| Compound | Space group | System | Functional | Result |
|---|---|---|---|---|
| Cu | Fm-3m | Al-B pair (Al on Cu's site and interstitial B), 108-site supercell, 4.06 Å apart, sharing 1 host neighbour, B beside 6 Cu | r²SCAN | change in the relaxation volume on pairing 0.2 Å³; largest displacement of a host atom 0.17 Å; Bader charge of Al 1.76 e; shortest Al-Cu distance 2.50 Å; displacement of Al off the lattice site 0.05 Å; Bader charge of B -0.25 e |
| cubic Al | Fm-3m | N-O interstitial pair, 108-site cell, pair separation 3.24 Å, no common host neighbours, N with 4 and O with 4 Al neighbours | r²SCAN | change in the relaxation volume on pairing -0.5 Å³; largest displacement of a host atom 0.18 Å; Bader charge of N -2.47 e; shortest N-Al distance 1.85 Å; Bader charge of O -1.86 e; shortest O-Al distance 1.87 Å |